* Be1 Ca1 O6 Si2 (space group C2/c): r2SCAN shifted to the HSE06 gap direct absorption edge (α = 1 μm⁻¹) 7.47 eV, theoretical absorption onset relative to the band gap 0.64 eV, direct absorption edge (α = 10 μm⁻¹) 8.67 eV, α_dir(589 nm) 0.00 per μm, theoretical maximum power conversion efficiency of a 0.5 μm thick solar cell from direct absorption 0.0 %
* La5 Pt4 Sc4 (space group I4/m): r2SCAN La 5d PDOS per atom integrated over occupied states 2.2, lanthanum 5d band centre (filled states only, Fermi level at zero) -1.71 eV, La 4f PDOS per atom integrated over occupied states 0.2, lanthanum 4f band centre (filled states only, Fermi level at zero) -1.59 eV, Sc 3d PDOS per atom integrated over occupied states 1.8, scandium 3d band centre (filled states only, Fermi level at zero) -1.77 eV
* In1 Mg1 (space group C2/m): r2SCAN spectral width of the hyperbolic regime 0.00 eV, absorptive part ε2 of the interband dielectric function averaged from 800 to 2500 nm 42
* Cs4 F5 Tl1 (space group I4): r2SCAN in-plane (ab) electron effective mass 1.7 m0, effective electron mass in the c direction 2.1 m0
* Al2 Cu2 Sc1 (space group I4/mmm): r2SCAN interband imaginary permittivity ε″ at 0.5 eV 59, interband imaginary permittivity ε″ at 0.75 eV 45, interband imaginary permittivity ε″ at 1 eV 27, interband imaginary permittivity ε″ at 1.25 eV 15, interband imaginary permittivity ε″ at 1.5 eV 9.8, interband imaginary permittivity ε″ at 2 eV 7.6
* Cu4 Ga1 P10 (space group R3m): r2SCAN g(EF) 0.29 per eV per atom
* Fe1 O4 Pt1 (space group I41md): r2SCAN+U g(EF) 0.22 per eV per atom
* Cr2AlC (chromium aluminum carbide) (space group R-3m): r2SCAN R(450 nm) 44 %, R(550 nm) 50 %, R(633 nm) 60 %, R(650 nm) 61 %
* Br10 Co1 Y6 (space group P-1): r2SCAN+rVV10 Y 4d PDOS per atom integrated over occupied states 1.9, band center ε_4d − E_VBM of occupied Y states -2.95 eV, Co 3d PDOS per atom integrated over occupied states 7.8, band center ε_3d − E_VBM of occupied Co states -1.81 eV, Br 4p PDOS per atom integrated over occupied states 5.4, band center ε_4p − E_VBM of occupied Br states -4.92 eV
* C2H12FFeN6O8S2 (space group C2/c): r2SCAN+rVV10 E above hull 30 meV/atom, cohesive energy Ec 4.24 eV per atom, crystallographic density Dx 2.15 g/cm³
* Ca3Ni8Sn (space group R3m): r2SCAN Fermi-level DOS projected onto Ca 3d orbitals (per eV per Ca atom) 0.18, Fermi-level DOS projected onto Ni 3d orbitals (per eV per Ni atom) 0.79, Fermi-level DOS projected onto Sn 5s orbitals (per eV per Sn atom) 0.044, Fermi-level DOS projected onto Sn 5p orbitals (per eV per Sn atom) 0.47
* BiMoF6 (space group R-3): r2SCAN+U hole effective mass in the ab plane 4.2 m0, hole effective mass along the c axis 2.6 m0